DFT results

At the DD-r2SCAN level, the Mg–vacancy complex (MgZn–VO) in InGaZnO4 (indium gallium zinc oxide) (#10) (with an ordered cation distribution, O site with local environment 3 In + 1 Zn, mean neighbour distance 2.12 Å, net spin moment 1 μB when the charge is +1 and 0 μB when it is 0, in a metastable geometry when it is 0) (remark: one charge is never the lowest (negative U); the pair isn't bound at some charges) shows a total mass-weighted distortion ΔQ (+1/0) of 3.73 amu^½ Å and a max. atomic displacement, +1/0 of 0.18 Å.